Calculated properties

HfFePd6 (P4/mmm), neutral Fe-on-Pd antisite (next to 4 Hf and 8 Pd), 32-atom cell, from the pure elements | DFT-LDA | formation energy 1.52 eV
cubic TiPdCuIn (F-43m, no. 216), neutral antisite Ti on the Cu sublattice, 32-atom supercell, elemental reference states | r2SCAN+SOC (remark: doubtful: it includes the strain energy of another functional's geometry) | formation energy 0.23 eV